With r2SCAN meta-GGA, we obtain for an In atom (bonded to 6 O; 3.08 Å from the defect) at interstitial H (charge -1; as H on metal; nearest metals Zn at 1.6 Å, Zn at 1.7 Å, Ga at 2.7 Å, Zn at 3.1 Å and In at 3.1 Å) in InGaZnO$_{4}$ (amorphous, low density, 5.24 g/cm³) (remark: not checked against measurements; a learned potential made the glass; usually not the lowest form at this charge; without the cell's charged background, about 0.2 eV higher per unit of positive charge; with the core hole its sign may differ) an In 1s BE shift (initial state only) vs. mean In BE of the defect-free film of 0.11 eV and a defect-induced initial-state shift in the In 1s binding energy of the same atom of 0.09 eV.